YMgZn (space group P-62m) by r²SCAN → mean Bader charge (Y) 1.49 e, mean Bader charge (Mg) 1.22 e, mean Bader charge (Zn) -2.71 e
YAg7F12 (space group P-1) by r²SCAN → elastic constant (C45) -3.9 GPa, elastic constant (C46) -2.8 GPa, elastic constant (C56) -1.3 GPa
NiCuZnGa (space group P4mm) by r²SCAN → absorption of a small sphere in water (400 to 700 nm) 23 μm²/μm³, absorption of a small sphere in water (700 to 1350 nm) 4.2 μm²/μm³
Ba3Sr4In4 (space group Immm) by r²SCAN (remark: metallic, and in good metals electrons carry most of the heat) → bulk over shear modulus 2.55, longitudinal sound speed 2.67 km/s, transverse sound speed 1.35 km/s, mean sound speed 1.52 km/s, Debye temperature 129 K, minimum lattice thermal conductivity 0.25 W/(m K)